* BaMg8Zn7Si16P32 (P-4): LAK calculated VBM–CBM gap 1.86 eV
* orthorhombic ordered Hg₀.₅Cd₀.₂₅Zn₀.₂₅S (Pmm2, orthorhombic): r2SCAN calculated VBM–CBM gap 0.65 eV
* hexagonal GaS (P6̄2c, hexagonal): HSE06 calculated VBM–CBM gap 2.69 eV; vs observed: GaS (β): band gap 2.5 eV (indirect)
* LiBS2 (I-42d): r2SCAN calculated VBM–CBM gap 2.82 eV
* Ca3SiO5 (Cm): r2SCAN calculated VBM–CBM gap 4.41 eV
* triclinic GdSn₂NbV₈O₂₈ (P1̄, triclinic): HSE06 calculated VBM–CBM gap 3.86 eV
* NaLi2Ga4SbTe6 (P1): r2SCAN calculated VBM–CBM gap 1.48 eV
* GdAgHg7Cd3Te4Se8 (P1): HSE06 calculated VBM–CBM gap 0.76 eV
* Sc2AsS (I41/amd): r2SCAN calculated VBM–CBM gap 0.00 eV
* triclinic Na₁₃Nb₄O₁₇ (P1̄, triclinic): HSE06 calculated VBM–CBM gap 4.17 eV
* hexagonal ZnHf₄N₃ (P6₃/mmc, hexagonal): HSE06 calculated VBM–CBM gap 0.00 eV
* orthorhombic In₂VO₄(PO₄) (Amm2, orthorhombic): GW (G0W0@r2SCAN) calculated VBM–CBM gap 5.42 eV
* Cs4NaSnWO3F9 (R3m): HSE06 calculated VBM–CBM gap 5.33 eV
* hexagonal CsZr₂Au₃Ga₃ (P6̄m2, hexagonal), spin-restricted: r2SCAN+rVV10 calculated VBM–CBM gap 0.00 eV
* La2HfO5 (Pnma): HSE06 calculated VBM–CBM gap 5.57 eV
* trigonal VSb₂I₂ (P3̄m1, trigonal): HSE06 calculated VBM–CBM gap 1.71 eV
* monoclinic Tl₂Ge₇S₈ (P2₁/c, monoclinic): HSE06 calculated VBM–CBM gap 1.44 eV
* orthorhombic RuSO₄ (Cmcm, orthorhombic): HSE06 calculated VBM–CBM gap 2.76 eV
* orthorhombic AgNb₂Se₄ (Pnnm, orthorhombic): HSE06 calculated VBM–CBM gap 0.00 eV
* triclinic AuSb₁₆F₄₇ (P1, triclinic): HSE06 calculated VBM–CBM gap 3.46 eV
* monoclinic ordered Sb₂Te₁.₅Se₁.₅ (Cm, monoclinic): r2SCAN+rVV10 calculated VBM–CBM gap 0.23 eV; vs observed: Sb2Te1.5Se1.5 (alloy): optical gap 0.09 eV (optical properties)
* Sr2ZrSnSi2O10 (P-1): r2SCAN calculated VBM–CBM gap 4.71 eV
* monazite NdVO₄: HSE06 (remark: 4f levels left out) calculated VBM–CBM gap 5.07 eV; vs observed: band gap 3.26 eV (monazite, single crystal, 298 K, metastable, recovered after decompression, optical absorption)
* BaSrCaH4Cl2 (P4/nmm): r2SCAN calculated VBM–CBM gap 2.22 eV